DFT results

MnTiCl6 (P-31m); r2SCAN+U+rVV10 shifted to the HSE06 gap; static refractive index n(0) 1.99; ion-clamped dielectric constant 3.97; n at 589 nm 2.13; long-wavelength refractive-index anisotropy 0.132; refractive-index anisotropy at 589 nm 0.176; direct absorption edge (α = 1 μm⁻¹) 2.59 eV
BiIn4SnS8 (R3m); r2SCAN+rVV10; volume-normalized absorption cross section of a small nanosphere in water (400–700 nm) 5.2 μm²/μm³; volume-normalized absorption cross section of a small nanosphere in water (700–1350 nm) 2.4 μm²/μm³
tetragonal Al$_{4}$CuPt$_{3}$Sr$_{2}$ (P$\bar{4}$m2); DFT (r2SCAN); L* (CIELAB colour) 86; a* -1; CIELAB b* (+ yellow, − blue) 3; chroma (C*$_{ab}$) 4
W2CoPt (I4/mmm); DFT (r2SCAN); real permittivity ε′ at 633 nm -4.5; imaginary part of the relative permittivity at 633 nm 28
hexagonal Sn$_{4}$Pd$_{6}$Y (P$\bar{6}$m2); DFT (r2SCAN); real permittivity ε′ at 633 nm 1.9; imaginary part of the relative permittivity at 633 nm 18
La4Ti5Si4O22 (C2/m); r2SCAN+U; volume magnetization μ$_{0M}$ 0.054 T
tetragonal Zn$_{3}$AgPd$_{2}$ (P4/mmm); DFT (r2SCAN); average partial charge on palladium by Bader partitioning -0.49 e; average partial charge on silver by Bader partitioning -0.26 e; average partial charge on zinc by Bader partitioning 0.41 e
triclinic C$_{16}$H$_{17}$ClN$_{2}$O$_{4}$ (P$\bar{1}$); r2SCAN+rVV10; average volume per atom 9 Å3/atom
tetragonal AgMg$_{4}$Sr$_{5}$ (P4/mmm); DFT (r2SCAN); n(Ag 4d) per atom summed over filled states 9.9; Ag 4d-band center vs. E$_{F}$ (occupied states) -4.71 eV
monoclinic GaPdMg$_{4}$ (C2/c); DFT (r2SCAN); theoretical band gap E$_{g}$ 0.0 eV
orthorhombic Ga$_{9}$Co$_{3}$Yb$_{2}$ (Cmcm); DFT (r2SCAN); E$_{f}$ -0.4 eV/atom
double perovskite OsCa$_{3}$O$_{6}$; DFT (r2SCAN); average partial charge on calcium by Bader partitioning 1.59 e; average partial charge on osmium by Bader partitioning 2.56 e; average partial charge on oxygen by Bader partitioning -1.22 e